Computed values

amorphous HfO2 with 6.7 OH per nm², reaction [C5H7O2]* + HfCpCl3 → Cl* + [C5H7O2]Hf(C5H5)Cl2* (HfCpCl3 = trichloro(cyclopentadienyl)hafnium) at a full inhibitor layer of acetylacetone (enol) (bound by Hacac + OH* → C5H7O2* + H2O; 3.3 per nm²), 1.19 nm² cell, gas at 10 Pa by transition-state theory on ωB97M-V//r2SCAN+rVV10 (remark: not checked against measurements; from a constrained structure, not a true saddle; in the adsorbed product the ligand only bridges to the surface; one patch of a glass that a learned potential made; the product can fall back, so it assumes a further step that takes 1 s; the true top may be higher; with estimated vibrations) -> log10 of net reaction events per site per second at 150 °C, disregarding competing reactions -10.0, log10 of net reaction events per site per second at 250 °C, disregarding competing reactions -10.9, log10 of net reaction events per site per second at 350 °C, disregarding competing reactions -11.6